First-principles data

r2SCAN gives RhZn₂Ga (010) (P2₁/m) (8.3 Å film) a mean nearest-neighbor separation of 2.528 angstrom, a film thickness (nucleus to nucleus) of 6.761 angstrom and a shortest interatomic contact of 2.383 angstrom. DD-RSH-CAM predicts that a neutral Th vacancy in Li2ThTl2S4 (C2/m) (36-atom cell) has a calculated max. energy gap near EF of 1.802 eV and a calculated HOMO-LUMO energy gap ΔEHL of 1.802 eV.